Simulation summary

Q: What does r²SCAN give for NbAuIn2 (P4/mmm) (in the NbCuIn2 lattice)?
A: The electronic DOS in a window of about ±0.2 eV centered on the Fermi energy is 0.260 states/eV per atom, the avg. Fermi velocity v_F is 5.927 10⁵ m/s, the polarization-averaged intraband plasma energy is 4.369 eV, the basal-plane Drude plasma energy ħω_p is 4.402 eV, the Drude ħω_p (c-axis component) is 4.303 eV and the ⟨ρλ⟩ (orientational average) is 21.00 10⁻¹⁶ Ω m².

Q: What does r²SCAN give for TiFe2Co2Au (Imm2) (remark: doubtful)?
A: The electronic DOS in a window of about ±0.2 eV centered on the Fermi energy is 0.545 states/eV per atom, the DOS spin polarization near E_F is -33.10 % and the largest local spin magnetic moment μ_spin is 2.796 Bohr magnetons.

Q: What does DFT-LDA give for TaPt2SSe5 (P3m1) (under 1 GPa pressure)?
A: The electronic DOS in a window of about ±0.2 eV centered on the Fermi energy is 0.304 states/eV per atom.

Task: estimate the r²SCAN result for TiVGe (Ima2).
Answer: electronic DOS in a window of about ±0.2 eV centered on the Fermi energy 0.746 states/eV per atom, polarization-averaged intraband plasma energy 3.211 eV and ⟨ρλ⟩ (orientational average) 14.60 10⁻¹⁶ Ω m²

Task: estimate the HSE result for A15 Nb3Sn (+1% uniaxial deformation along [111]).
Answer: electronic DOS in a window of about ±0.2 eV centered on the Fermi energy 1.107 states/eV per atom, energy difference ΔE with respect to the unstrained lattice -3.074 meV atom⁻¹ and σ_uniaxial (tensile > 0) -0.887 GPa

Task: estimate the r2SCAN+rVV10 result for BaIr2Cu (R3m).
Answer: electronic DOS in a window of about ±0.2 eV centered on the Fermi energy 1.002 states/eV per atom and avg. Fermi velocity v_F 2.493 10⁵ m/s

Q: What does GGA-PBEsol give for Zr2InN (P63/mmc) (+1.5% strain along the [0001] axis, no transverse cell relaxation)?
A: The electronic DOS in a window of about ±0.2 eV centered on the Fermi energy is 0.402 states/eV per atom, the energy difference ΔE with respect to the unstrained lattice is 2.684 meV atom⁻¹ and the σ_uniaxial (tensile > 0) is 3.373 GPa.

Task: estimate the DFT-LDA result for Ta3W (Cmcm).
Answer: electronic DOS in a window of about ±0.2 eV centered on the Fermi energy 1.023 states/eV per atom

Task: estimate the LDA (VWN) result for NiAuSn (I4/mmm) (+1.5% uniaxial strain along [100], other dimensions held).
Answer: electronic DOS in a window of about ±0.2 eV centered on the Fermi energy 0.684 states/eV per atom

Q: What does SOGGA give for NbW2RuN4 (P3m1)?
A: The electronic DOS in a window of about ±0.2 eV centered on the Fermi energy is 0.482 states/eV per atom.

Task: estimate the r²SCAN result for Ag3Zn5 (Cmmm).
Answer: electronic DOS in a window of about ±0.2 eV centered on the Fermi energy 0.241 states/eV per atom

Q: What does TM give for NbMo2Pt (P4/mmm)?
A: The electronic DOS in a window of about ±0.2 eV centered on the Fermi energy is 1.011 states/eV per atom and the avg. Fermi velocity v_F is 5.060 10⁵ m/s.